* rhodium silicide (100) [P213] on zirconium diboride (10-11) [P6/mmm]: r2SCAN+rVV10 interface separation energy 3.16 J/m2, shortest nearest-neighbour distance across the interface 2.15 angstrom, contact potential difference Φ(RhSi) − Φ(ZrB2) 0.50 eV
* dinickel boride (101) [I4/mcm] on tantalum disilicide (10-10) [P6422]: r2SCAN+rVV10 interface separation energy 4.91 J/m2, shortest nearest-neighbour distance across the interface 2.11 angstrom, contact potential difference Φ(Ni2B) − Φ(TaSi2) 0.51 eV